Simulation summary

| Crystal | Space group | Case | Method | 193 nm refractive index (RI) of the film | Imaginary refractive index k of the film at 193 nm |
|---|---|---|---|---|---|
| Ni4TaNb4Sb3O24 | P1 | gap: HSE06, wavelength: 193, period: 100, width: 30, height: 150 | r²SCAN+U with the gap of HSE06, with independent particles | 2.26 | 1.15 |
| GaAlSe2Br2 | Pm | gap: G0W0, wavelength: 193, period: 100, width: 30, height: 150 | r²SCAN with the gap of G0W0 from r²SCAN, with independent particles | 2.63 | 0.66 |